First-principles data

rev-vdW-DF2 predicts that the surface-bound S atom on a slab of IrAl(110) with Al and Ir in the top layer (2.0 S/nm², most stable site) (remark: this method missed its lab check on pure metals) has a formation energy of adsorbed S from H₂S(g) with H₂(g) as by-product (negative means exothermic) of -1.57 eV.
HSE06 ΔSCF gives a Si atom (bonded to 4 N at 1.62 to 2.03 Å; 0.0 Å from the defect's centre; 6.4 Å into the amorphous Si3N4 from the interface) at a Si dangling bond (backed by three N) (charge +1; 6.4 Å into the amorphous Si3N4 from the interface) in a stack of SiO₂/Si₃N₄ (model 2) (remark: atoms' shifts narrowly missed their lab check; one small model of the interface; the frozen core made Si's shifts 12% too large in test molecules) a Si 2p binding energy shift with respect to the same atom without the defect of 1.76 eV.
transition-state theory on ωB97M-V//r2SCAN+rVV10 gives the reaction [C2H2N3]* + MoO2Cl2 → Cl* + [C2H2N3]MoO2Cl at a full inhibitor layer of 1,2,4-triazole (bound by triazole + OH* → C2H2N3* + H2O; 3.4 per nm²), less one molecule per cell, on a-SiO₂ with an OH site density of 4.1 sites/nm² (1.45 nm² supercell, gas pressure 10 Pa) (remark: not checked against measurements; one patch of a glass that a learned potential made; the slab has a lower form; with estimated vibrations) a log10 of net reaction events per site per second at 250 °C, disregarding competing reactions of -1.4, a log10 of net reaction events per site per second at 400 °C, disregarding competing reactions of -1.3 and a log10 of net reaction events per site per second at 550 °C, disregarding competing reactions of -1.1.
r2SCAN predicts that an O atom (bonded to 3 Ga; 3.48 Å from the defect) at an O vacancy (charge +2; the missing O was bonded to 1 Ga and 2 Zn; nearest metals Ga at 2.3 Å, Zn at 2.9 Å, Ga at 2.9 Å, Zn at 2.9 Å and Ga at 3.3 Å) in Ga-Zn-O in the amorphous phase (Ga:Zn at. ratio 5:1) (remark: not checked against measurements; a learned potential made the glass; without the cell's charged background, about 0.2 eV higher per unit of positive charge; with the core hole its sign may differ) has an O 1s binding energy shift in the initial-state approximation, relative to the O mean in the pristine film of 0.06 eV and an initial-state O 1s core-level binding energy shift relative to the same atom in the defect-free structure of -0.02 eV.
DLPNO-CCSD(T)/CBS//B3LYP-D4 plus ωB97M-V/SMD solvation with no outer waters gives the aqueous conversion of [Ti(OH)₄(H₂O)₂] and C₃H₇NO₃ into [Ti(C₃H₆NO₃)(OH)₃(H₂O)] with elimination of 2 H₂O (ligand, in any protonation state: L-serinate) (remark: not checked against measurements, and ωB97M-V/SMD's mean absolute error on binding constants is 8.1 log units) a log10 equilibrium constant (25 °C) of 9.3.
scalar-relativistic CCSD(T) gives the Co + Cd system (two neutral atoms in free space) (lowest-energy state found, classical scattering from the repulsive branch, as a function of c.m. collision energy) (remark: not checked against measurements; less sure, as one determinant describes the pair poorly) a transport cross-section σtr at E = 100 eV of 4.33 Å² and a transport cross-section σtr at E = 300 eV of 2.66 Å².
r2SCAN+rVV10 gives a full inhibitor layer of CF3C2H4SH (bound by CF3C2H4SH → C3H4SF3* + ½ H2) on bare Ru(0001) (1.57 nm² cell, 5.7 molecules per nm²) a mean sulfur-ruthenium bond length to the surface of 2.38 Å, a mean fragment charge (Bader) for the largest adsorbed piece of a molecule of -0.35 e and an inhibitor-induced change in the dipole moment of the cell, relative to the uninhibited surface, positive if its positive end points away from the surface of -0.13 e Å.
r2SCAN-D4//PBE0-D3(BJ) gives the gas-phase reaction MoCp2H2 + NH3 → MoCpH2(NH2) + CpH (remark: not checked against measurements; the saddle lies below the separated products; the barrier from the reactants' complex may be much higher) a ΔH^‡ at 298 K for one step, referenced to isolated reactants of 172.9 kJ mol⁻¹.